| Formula | Case | Method | Remark | Electronic reaction energy [eV] | Reaction free energy with each gas at 1 bar (200 °C) [eV] | Reaction free energy with each gas at 1 bar (300 °C) [eV] | Reaction free energy with each gas at 1 bar (400 °C) [eV] |
|---|---|---|---|---|---|---|---|
| reaction MoH2Cp2(g) + 10 O2(g) → Mo(s) + 10 CO2(g) + 6 H2(g) | - | r2SCAN+rVV10//rev-vdW-DF2 | this method missed its lab check, putting depositions too far uphill | -39.61 | -42.85 | -43.41 | -43.98 |
| reaction TiF4(g) + 7/2 SiCl4(g) + 15/2 H2(g) → TiSi2(s) + SiHF3(g) + 1/2 SiF2(g) + 14 HCl(g) | - | r2SCAN+rVV10//rev-vdW-DF2 | this method missed its lab check, putting depositions too far uphill | 10.96 | 8.13 | 7.53 | 6.94 |
| reaction Co(acac)3(g) + Si2H6(g) → CoSi2(s) + 3 CH3CCH(g) + 6 CO(g) + 15/2 H2(g) | acac: acetylacetonate | RPBE//rev-vdW-DF2 | this method missed its lab check, putting depositions too far uphill | 10.70 | -1.13 | -3.22 | -5.32 |
| reaction of gaseous Ni(CH₂CHCH₂)₂ with 3 Al(CH₃)₃(g) to give solid NiAl, 2 Al(CH₂CHCH₂)(CH₃)₂(g) and 5 CH₃(g) | - | optB88-vdW//rev-vdW-DF2 | this method missed its lab check, putting depositions too far uphill | 6.80 | 4.53 | 4.13 | 3.74 |